DFT results

| compound | symmetry | case | functional | remark | result |
|---|---|---|---|---|---|
| SrRuO3/t-PbTiO3 (P4mm)/SrRuO3 (001) junction with SrO-terminated electrodes at zero bias (short circuit) | - | 17 cation planes thick, ending in TiO2, cubic perovskite SrRuO3 strained to fit the film, abrupt single-domain model, with Hf in place of all the outermost cations at its top interface, polarized away from the top interface, planes counted from the interface that the polarization points away from | r2SCAN+rVV10 | not checked against measurements | mean cation Bader charge q_Bader in cation plane 1 2.57 e; mean cation Bader charge q_Bader in cation plane 2 1.38 e; mean cation Bader charge q_Bader in cation plane 3 2.32 e; mean cation Bader charge q_Bader in cation plane 4 1.44 e; mean cation Bader charge q_Bader in cation plane 5 2.31 e; mean cation Bader charge q_Bader in cation plane 6 1.44 e |
| NH3* + O* → NH2* + OH* on NiAl(110) (Al/Ni termination) | - | - | r2SCAN+rVV10//rev-vdW-DF2 | the same calculation in rev-vdW-DF2 missed its lab check | energy barrier measured from the isolated adsorbed reactants 0.84 eV |
| the gas-phase dissociation iPr-fmd⁻ → CH3CHNCHNCH(CH3)2⁻ + CH3 | - | parent molecule: the neutral radical of the N,N'-diisopropylformamidinato ligand | ωB97M-V//ωB97X-D3(BJ) | not checked against measurements | dissociation energy D_0 3.12 eV |
| wurtzite Al0.75Sc0.25N with Zn on 12.5% of the cation sites and compensating vacancies on 4.17% of the N sites | - | stress-free, Al30Sc12Zn6N46 SQS supercell, one configuration | DFT-PBEsol | the same calculation in r2SCAN+rVV10 missed its lab check | squared thickness-mode coupling factor k_t² 22.0 % |
| a shorted capacitor of tetragonal (P4mm) KNbO3 (001) between TiN(001) electrodes | - | 17 cation planes thick, ending in NbO2, rock-salt TiN strained to fit the film, abrupt single-domain model | HSE06 band edges on the r2SCAN+rVV10 line-up | this method missed its lab check; the electrode is strained by up to 6.0%; sensitive to the k-mesh; carriers spilled into the film in r2SCAN+rVV10, so barriers and fields reflect a pinned band edge, not the interface | Schottky barrier for electrons Φ_Bn (P away from the contact) -0.12 eV; φ_Bn at the interface where P points from the film into the electrode -0.15 eV; φ_Bp at the interface where P points from the electrode into the film 3.03 eV; p-type Schottky barrier with polarisation pointing towards the interface 3.06 eV |
| amorphous In-Ga-Zn-O (In:Ga:Zn = 4:1:1) | - | O atom (bonded to 2 In and 2 Ga; 2.86 Å from the defect) at an O vacancy holding one H (charge -1; as H on metal; the missing O was bonded to 3 In and 1 Ga; nearest metals In at 1.6 Å, In at 1.7 Å, In at 2.5 Å, In at 3.3 Å and In at 3.4 Å) | HSE06 on r2SCAN geometries | such values missed their lab check; a learned potential made the glass; it may ionize in a larger cell; metals trap two of the electrons, and in HSE06 such forms are almost never as stable as charge +1 | NQCC C_Q for ¹⁷O 3.97 MHz |
| gaseous MoBr5⁺ | - | singlet, cation of: molybdenum pentabromide | ωB97M-V//ωB97X-D3(BJ) | a ground state's spin is unsure | E(triplet) − E(singlet) 0.06 eV |
| polar orthorhombic (Pca21) Hf0.5Zr0.5O2 with B on 6.25% of the cation sites and compensating vacancies on 1.56% of the O sites | - | zero pressure, single Hf15Zr15B2O63 SQS realization, uniform (no nucleation or domain walls) switching through the tetragonal phase | DFT-PBEsol | not checked against measurements; the tetragonal structure is distorted | activation barrier for ferroelectric switching 87.8 meV per formula unit; energy difference between the reversed and initial states at fixed dopant positions 12.6 meV per formula unit; half the switched polarization along c 46.3 μC cm⁻² |
| electron-attachment-induced dissociation of gaseous BH3(PH3) into H and isomerized BH2(PH3)⁻ | - | - | CCSD(T)//ωB97X-D3(BJ) | not checked against measurements | E_th (thermochemical, 0 K) 0.97 eV |
| β-gallium(III) oxide | C2/m, #12 | Pt_Ga defect, 6-coordinate Ga site, mean Ga–O bond length 2.00 Å, spin-only moments 0 μB (charge +1) and 1 μB (charge 0) | DFT-HSE06 | the host also self-traps holes; from an extrapolated curve; such barriers missed their lab check, and real ones can be far lower | ΔE_b for h⁺ capture (Marcus), initial charge state 0 0.66 eV |
| bare cubic TaN(100), distorted | - | surface Ta atom (bonded to 5 N, and to O of the adsorbate; 0.7 Å below the adsorbate-free surface's top heavy atom; one of 2 alike) beside intact adsorbed acetylacetone (enol), coverage 0.65 per nm² | r2SCAN on r2SCAN+rVV10 geometries | the thin slab distorts; the surface is metastable, as it has a lower form; at best metastable, as a reacted form is lower | Ta Bader charge (ground state) 2.01 e; atoms-in-molecules (AIM) charge on Ta with the core vacancy present and its charge counted 1.50 e; peak-to-peak variation of the initial-state tantalum 4f7/2 shift among like atoms 0.07 eV |
| pristine p(2×2)-reconstructed Si(100) with buckled dimers | - | Si atom (in C3H9Si; bonded to 3 C, and to Si of the surface) of reacted SiMe3F (split into C3H9Si (on Si) and F (on Si)), adsorption density 0.85 nm⁻² | r2SCAN ΔSCF on r2SCAN+rVV10 geometries | not checked against measurements; other products may be lower | core-level Si 2p3/2 binding-energy shift (relative to Si bonded to F and 3 C in gaseous SiMe3F) -2.23 eV; initial-state part of the Si 2p3/2 shift (relative to Si bonded to F and 3 C in gaseous SiMe3F) 0.16 eV; final-state (screening) part of the Si 2p3/2 shift (relative to Si bonded to F and 3 C in gaseous SiMe3F) -2.39 eV |
| bare wurtzite ZnO(10-10) | - | ordered monolayer of the phosphonic acid C8H19O3P (R-PO(OH)2 → RPO3H* + H*, R = octyl, H* on a surface anion), surface density 2.39 molecules per nm², 2 in each cell | rev-vdW-DF2 | this kind of calculation missed its lab check; such changes were mostly too negative; protons moved, so the layer isn't quite the equation's product | work function shift relative to the uncoated surface, from the vacuum potential step in the absence of band bending -0.12 eV |
| intermediate in the aqueous cleavage of the Si-Si bond of SiH(OH)-Si on an edge of a ten-atom cage cut from silicon and capped with H, as on a (100) face (a cluster model of silicon) by water | - | 3 further explicit waters, in pure water, direct path with no adduct; at this point: with the bond broken and a new group on the center | B3LYP-D4/C-PCM | - | Si-Si bond distance (bond to the leaving group) 4.159 Å |
| amorphous In-Ga-Zn-O (In:Ga:Zn = 10:1:1) | - | O atom (neighbours Zn at 2.02 Å (which has 5 O), In at 2.12 Å (5 O), In at 2.19 Å (6 O), In at 2.23 Å (6 O); 2.54 Å from the defect) at an O vacancy (charge 0; the missing O was bonded to 4 In; nearest metals In at 1.7 Å, In at 2.3 Å, In at 2.6 Å, In at 2.7 Å and Ga at 3.4 Å) | r2SCAN ΔSCF | not checked against measurements; a learned potential made the glass; it may ionize in a larger cell | oxygen 1s core-level binding energy minus its mean value in the film without defects -0.29 eV |
| polar orthorhombic (Pca21) HfO2 with Al on 12.5% of the cation sites and F on 6.25% of the anion sites | - | stress-free, Hf28Al4O60F4 SQS supercell, one configuration | r2SCAN+rVV10 | a more distorted form of the stress-free polar phase is lower | effective coordination number of F 2.1; mean bond length around F 2.116 Å |
| monoclinic zirconium dioxide | - | V_O defect, 4-coordinate O site, mean O–Zr bond length 2.21 Å, spin-only moments 0 μB (charge 0) and 1 μB (charge -1) | HISS | from an extrapolated curve; such barriers missed their lab check, and real ones can be far lower | E_b,n (classical, CC diagram, q = 0 before capture) 0.03 eV; Marcus activation energy for electron capture by the defect in charge state 0 0.04 eV |
| the aqueous cleavage of the Ga-As bond of Ga(OH)2(H2O)-AsH2 (a cluster model of GaAs) by OH⁻ | - | 1 further explicit water, etchant at 1 mol/L, hydrolysis | ωB97M-V/C-PCM//B3LYP-D4 | this method missed its lab check; in ωB97M-V/SMD it lies below a neighboring minimum, so is no barrier from that side; includes the metal's uptake of water; the metal may hold too few waters; with so few waters the separated reactants lie too high, so the etchant seems too reactive | Gibbs free energy of the second transition state (H transfer) relative to the separated reactants at 25 °C -29.8 kJ mol⁻¹ |
| YNi4Si | Cmmm | with the a axis shorter than b | TASK | not checked against measurements | ρ₀λ product along a (constant mean free path approximation) 14.8 ×10⁻¹⁶ Ω m²; ρ₀λ product along b (constant mean free path approximation) 9.60 ×10⁻¹⁶ Ω m²; resistivity–mean free path product for transport along c, constant-λ approximation 10.4 ×10⁻¹⁶ Ω m²; (ρ₀λ)_avg, average over transport directions, constant mean free path 11.2 ×10⁻¹⁶ Ω m² |
| monoclinic hafnia | - | Cu_i defect, M_tot = 0 μ_B at q = +1, M_tot = 1 μ_B at q = 0 | DFT-r2SCAN | one charge is never the lowest (negative U); such energies were too low in their lab check | vertical photoionization energy for electron emission from charge state 0 1.61 eV |
| MoH2Cp adsorbed on Mo/N-terminated β-Mo2N(001) | - | - | rev-vdW-DF2 | - | shortest bond from adsorbate Mo to surface Mo 2.67 Å; nearest surface Mo distance from adsorbate H 1.83 Å; d_max(Mo-C) within the adsorbate 2.33 Å; longest intra-adsorbate C-C bond length 1.44 Å; d_max(Mo-H) within the adsorbate 1.89 Å |
| amorphous Si3N4 with 4.3 NH2 and 4.3 NH per 100 Å² of surface | - | reaction Ru(tmm)(CO)3 → Ru(tmm)(CO)2* + CO (Ru(tmm)(CO)3 = tricarbonyl(trimethylenemethane)ruthenium) at a full inhibitor layer of CF3COOH (bound by CF3COOH + NH2* → C2O2F3* + NH3; 3.4 per nm²), less one molecule per cell,, 1.16 nm² surface unit cell | optB88-vdW//r2SCAN+rVV10 | not checked against measurements; its edge-sharing tetrahedra may be unusually reactive; one patch of a glass that a learned potential made; the slab has a lower form | ΔE_r for forming the adsorbed products from the non-interacting reactants 0.38 eV; reaction energy to the fully separated products, referenced to the separated reactants 0.59 eV |
| wz-AlN:Sr,Sn with 8.33% Sr and 8.33% Sn as percentages of all cation sites | - | single-domain, fully relaxed Al40Sr4Sn4N48 supercell, one special quasi-random structure | DFT-r2SCAN | not checked against measurements | piezoelectric coefficient e33 1.26 C m⁻²; piezoelectric coefficient e31 -0.52 C m⁻²; piezoelectric coefficient e15 -0.39 C m⁻²; e31,f -0.94 C m⁻² |
| wurtzite Al0.67Sc0.33N with B on 8.33% of the cation sites | - | (0001) film at +2% biaxial strain, one quasi-random Al28Sc16B4N48 cell | DFT-r2SCAN | not checked against measurements | longitudinal wave velocity along the c axis at constant electric displacement 8.06 km/s |